Simulation summary

r2SCAN + T-matrix and Boltzmann transport gives a C dopant on a Ga site (CGa) in β-gallium(III) oxide (tetrahedral Ga site, charge +1, C relaxed off the site, no free-carrier scattering, 1e20 defects/cm³, 300 K, relaxation-time approximation) (remark: this method missed its lab check on dopants that give free carriers; the defect's scattering is probably a little low) a phonon frequency at 50% cumulative lattice thermal conductivity of 2.0 THz and a phonon MFP Λ at κ_cum/κL = 50% of 84 nm.